Co2Al [P-3m1] by r²SCAN => magnetisation 0.97 T, spin polarisation at Fermi level -22 %
Cs₃Sc₂CrTe₆ [#12] by r2SCAN+rVV10 => magnetisation 0.085 T
Ni₃Pt₂ [#43] by r²SCAN => magnetisation 0.59 T, spin polarisation at Fermi level -74 %
EuH2P2O7 [C2/c] by r²SCAN => magnetisation 0.52 T
Fr₂GdF₆ [#189] by r²SCAN => magnetisation 0.53 T, spin polarisation at Fermi level -99 %
Zr₂MoAl₃ [#166] by r²SCAN => magnetisation 0.037 T, spin polarisation at Fermi level -9 %
Ca₅Cr₃O₁₃ [#1] by r2SCAN+U => magnetisation 0.082 T
CsTlNiBr₆ [#149] by r2SCAN+U+rVV10 => magnetisation 0.071 T
Rb₄Pu₃SbTe₈ [#166] by r2SCAN+rVV10 => magnetisation 0.29 T
AgV₂S₄ [#12] by r²SCAN => magnetisation 0.27 T, spin polarisation at Fermi level 100 %
Ba₂Sr₆Ag [#225] by r²SCAN => magnetisation 0.007 T, spin polarisation at Fermi level 5 %
K₄La₃PuTe₈ [#166] by r2SCAN+rVV10 => magnetisation 0.096 T
La3Mg5Ag2 [P4/mbm] by r²SCAN => magnetisation 0.041 T, spin polarisation at Fermi level 2 %
LaRhSbO₆ [#149] by r²SCAN => magnetisation 0.094 T
CaVMnP₂ [#119] by r²SCAN => magnetisation 0.26 T, spin polarisation at Fermi level -76 %
C₁₆H₁₈CuN₄O₁₂ [#2] by r2SCAN+rVV10 => magnetisation 0.026 T